Simulation summary

When LiRhSe2 (space group R-3m, No. 166) is calculated with r2SCAN meta-GGA, the hole effective mass (harmonic mean over directions) is 2.003 m0 and the median photon energy hν for optical transitions is 2.632 eV.

We ran r2SCAN meta-GGA on Al3As2Sb (space group Pmn2_1, No. 31) and found that its hole effective mass (harmonic mean over directions) is 0.311 m0.

When IrSF (space group P3m1, No. 156) is calculated with rVV10, the hole effective mass (harmonic mean over directions) is 0.924 m0, the G_VRH is 35.45 GPa, the E_Hill is 89.64 GPa, the C11 is 197.9 GPa and the C12 is 60.43 GPa.

We ran rev-vdW-DF2 on Pb2Cd2SSe3 (space group Pm, No. 6) and found that its hole effective mass (harmonic mean over directions) is 0.463 m0, its G_VRH is 23.94 GPa, its E_Hill is 62.68 GPa, its νH is 0.309 and its longitudinal acoustic velocity (polycrystalline average) is 3.462 km/s.